DFT results

- SiHMe3 adsorbed on hydroxylated monoclinic HfO2(001), with 7.6 bridging OH per nm², associative (non-dissociative) adsorption at 0.95 nm⁻²: r2SCAN+rVV10 shortest H_ads–Hf_surf bond distance 2.26 Å, largest change in Si-H bond length on adsorption 0.018 Å, largest change in Si-C bond length on adsorption -0.011 Å
- GaP, P monovacancy (V_P), overall spin moment 1 μB when the defect charge is -2, 0 μB when it is -3: HISS (remark: one charge is never the lowest (negative U); the same atoms are lower as another defect; the carrier changes its orbital on the way; one vibration describes it poorly; such barriers missed their lab check, and real ones can be far lower) Eb,n (classical, CC diagram, q = -2 before capture) 0.26 eV
- BiSbTe3 [No. 10], Pt incorporated on the Bi sublattice (Pt_Bi), ordered alloy: r2SCAN+rVV10 with HSE06 band edges (remark: this method missed its lab check) max. stable charge state q 1 e, q_min (lowest stable charge state) -1 e
- CuBr(110), reaction Cu(acac)* → Cu vacancy + Cu(acac)(g) at a top Cu atom (originally bonded to 3 Br), 1.78 nm² cell: r2SCAN+rVV10 (remark: not checked against measurements; the whole slab distorted, so it may not be the real surface) energy to desorb the etch product 2.32 eV
- P substituting for Ru at the Σ9 (221)[1-10] symmetric tilt grain boundary in CsCl-type RuAl, substituting for Ru 1.6 Å from the boundary plane, one solute atom per 0.80 nm²: DFT (r2SCAN) (remark: not checked against measurements; the solute relaxes over 1 Å off that site) segregation energy relative to a substitutional site in bulk RuAl (negative = favorable segregation) -1.68 eV
- pristine Rh(111), Ti atom (bonded to 4 I, and to 4 Rh of the surface) of intact adsorbed TiI4, surface concentration Γ = 1.01 nm⁻²: r2SCAN on r2SCAN+rVV10 geometries (remark: partly dissociated, with a bond stretched by over 18%; at best metastable, as a reacted form is lower) net Bader charge of the titanium atom in the ground state 1.40 e, atoms-in-molecules (AIM) charge on Ti with the core vacancy present and its charge counted 1.05 e, Bader electrons gained by the adsorbate upon core-hole creation (overestimates the charge transfer) 1.23
- reaction RuO(cymene)* → Ru(cymene)* + O* on Ru(10-11), cymene: p-cymene: harmonic transition-state theory on optB88-vdW//rev-vdW-DF2 (remark: the same calculation in rev-vdW-DF2 missed its lab check on barriers) log10 of the backward rate constant in site⁻¹ s⁻¹ at 300 °C and unit coverages 5.5
- CuAl [C2/m], interstitial N next to a vacancy of Al, vacancy on the 4i Al site whose nearest neighbor is Cu at 2.43 Å, cell with β = 125°: PBEsol + defect scattering theory (remark: not checked against measurements; less reliable, as a host atom has left its site; probably only metastable against splitting into two defects) direction-averaged residual resistivity per atomic percent in the dilute limit 23.6 μΩ cm per at.%
- ordered Ga0.25Al0.75P [No. 215], Hf incorporated on the Al sublattice (Hf_Al), ordered alloy, at the chemical-potential limit that minimizes the defect formation energy, μ_Hf = -1.82 eV and μ_Al = -0.44 eV referenced to the elements: r2SCAN with HSE06 band edges (remark: the defect may not keep this charge in a larger cell; not checked against measurements) defect formation energy ΔHD,q (q = -1, EF = EV) 5.44 eV
- near-interface hydrogen interstitial in HfO2/SiO2/strained Si0.75Ge0.25(001) (lattice-matched in plane to Si), interface 1 (upper Si0.75Ge0.25(001) against SiO2) + 1.3 Å into a-SiO2, 1 Si bonds at charge +1, 1 Si bonds at charge -1: TASK (remark: one site in one model; one charge is only metastable; its rebonding leaves an atom further out short of a bond; not converged with the cell's size; the same calculation in HSE06 missed its lab check) E(+1/-1) − EV, with EV of Si0.75Ge0.25 -0.11 eV
- ordered Hf0.5Zr0.5O2 [No. 7], Al–Ta defect pair (Al_Zr–Ta_Hf), polar orthorhombic phase, Hf and Zr in alternate (001) planes, charge +1, spin 1/2, about C1 symmetry, nucleus: Zr with 7 O at 2.04 to 2.30 Å, 3.67 Å from the atom with the most spin: DD-PBE0 on HSE06 geometries (remark: hardly checked against measurements for such a metal; a lower, rearranged state exists; the isotropic part is numerically unsure by about 3 MHz; the isotropic part lacks core polarization) isotropic component of the ⁹¹Zr hyperfine tensor 2.83 MHz
- amorphous Ga-Zn oxide (Ga:Zn = 1:1), Zn atom (bonded to 4 O; 3.28 Å from the defect) at an O vacancy holding one H (charge +1; as H on metal; the missing O was bonded to 2 Ga and 1 Zn; nearest metals Ga at 1.6 Å, Ga at 2.0 Å, Zn at 2.5 Å, Zn at 3.1 Å and Zn at 3.3 Å): DFT (r2SCAN) (remark: not checked against measurements; a learned potential made the glass; without the cell's charged background, about 0.2 eV higher per unit of positive charge; with the core hole its sign may differ) ΔEB(Zn 1s, initial state) with respect to the pristine-film Zn average 0.42 eV, Zn 1s binding energy shift in the initial-state approximation, relative to the same atom without the defect 0.52 eV